Calculated properties

Within TASK on r²SCAN+rVV10 geometries, technetium-doped 2H-WS2 (P63/mmc) at a doping level of 7.7×10²⁰ atoms/cm³ (4.17% W-site substitution) (bulk layered crystal, periodic array of neutral dopants, at the undoped r2SCAN+rVV10 lattice, site symmetry mm2, no spin-orbit coupling) (remark: not checked against measurements; another form is close in energy, and other methods may prefer it) is found to have a mean energy of the second-lowest majority-spin Tc d level in the conduction band above the valence band edge of 2.04 eV, a minimum energy of the second-lowest majority-spin Tc d band within the conduction band, measured from the valence-band edge of 1.86 eV, an upper band edge of the 2nd-lowest Tc d level (majority spin) in the CB above the VB edge of 2.27 eV, an electron occupancy of the next-to-lowest majority-spin Tc d level lying in the conduction band of 0.0 % and a Tc projection of the second-lowest majority-spin Tc d-like band in the CB of 40 %.